DFT results

m-hafnia, silicon-on-hafnium substitution complexed with a tungsten-on-hafnium substitution (SiHf–WHf), charge -2, spin 1, about C1 symmetry, nucleus: Hf with 7 O at 2.07 to 2.22 Å, 3.16 Å from the atom with the most spin by PBEsol on HSE06 geometries (remark: may be spin-contaminated) -> Voronoi spin population of the atom 0.007 electrons
silicon-I, antimony substitutional complexed with a selenium substitutional (SbSi–SeSi), charge 0, spin 1/2, about C3v symmetry, nucleus: Si with 4 Si at 2.34 to 2.36 Å, 5.79 Å from the atom with the most spin, mean of 3 alike by DD-PBE0 on HSE06 geometries (remark: probably depends on the cell's size) -> Voronoi spin population of the atom 0.006 electrons
4H-silicon carbide, beryllium-on-carbon substitution (BeC), 4H polytype, charge +1, spin 3/2, on the quasi-cubic site of C, about C3v symmetry, nucleus: Si with 4 C at 1.87 to 1.89 Å, 4.79 Å from the atom with the most spin, mean of 6 alike by PBEsol on HSE06 geometries (remark: this charge is never the stable one) -> Voronoi spin population of the atom 0.015 electrons
zinc-blende SiGe (F-43m), interstitial W, an ordered alloy, charge +1, spin 1/2, about C3v symmetry, nucleus: Ge with 4 Si at 2.40 to 2.52 Å and 1 W at 2.79 Å, 2.79 Å from the atom with the most spin, mean of 3 alike by HSE06 (remark: sensitive to the k-mesh) -> Voronoi spin population of the atom 0.070 electrons, s-projected spin magnetization within the atom's PAW sphere 0.002 electrons, N_p↑ − N_p↓ in the atom's PAW sphere 0.040 electrons, d-orbital spin population in the atom's PAW sphere -0.001 electrons
ordered Hf0.5Zr0.5O2 (#7), scandium-on-hafnium substitution complexed with a silicon-on-hafnium substitution (ScHf–SiHf), polar orthorhombic phase, Hf and Zr in alternate (001) planes, charge 0, spin 1/2, about C1 symmetry, nucleus: Si with 6 O at 1.76 to 1.88 Å, part of the defect, 1.76 Å from the atom with the most spin by DD-PBE0 on HSE06 geometries (remark: a lower, rearranged state exists) -> Voronoi spin population of the atom -0.013 electrons
zincblende gallium(III) arsenide (#216), manganese-on-gallium substitution (MnGa), charge 0, spin 2, about C3v symmetry, nucleus: Mn with 4 As at 2.50 to 2.52 Å, part of the defect and with the most spin by PBEsol on HSE06 geometries -> Voronoi spin population of the atom 4.182 electrons